r²SCAN predicts that Sc-substituted polar orthorhombic Hf0.25Zr0.75O2 with Sc on 12.5% of cation sites and 3.12% of the O sites vacant to compensate it (stress-free, one Zr21Hf7Sc4O62 SQS, monodomain, 1 = long axis, 3 = polarization direction with fluorite as the nonpolar reference) (remark: not checked against measurements) has an e31 piezoelectric coefficient of -0.03 C m⁻², an e32 piezoelectric coefficient of -1.50 C m⁻², an e15 piezoelectric coefficient of 0.01 C m⁻² and an e24 piezoelectric coefficient of 0.74 C m⁻².
r²SCAN predicts that wurtzite ZnO with 25% Na and 25% In on the cation sublattice (zero stress, single Zn24Na12In12O48 SQS, monodomain state) (remark: not checked against measurements) has an e31 piezoelectric coefficient of -0.37 C m⁻², an e15 piezoelectric coefficient of -0.78 C m⁻² and an effective piezoelectric stress coefficient e31,f of a clamped film of -3.21 C m⁻².